Simulation summary

[r2SCAN+D3(BJ)] K3NbO8 (I-42m), neutral K vacancy (12-fold site), 24-atom cell, from the pure elements: formation enthalpy = 4.76 eV